First-principles data

compound & symmetry & system & method & volume per atom [Å^3/atom] \\
\hline
Ga$_{3}$AlP$_{4}$ & No. 160 & external pressure of 1.5 GPa & GFN1-xTB (tight binding) & 21.8 \\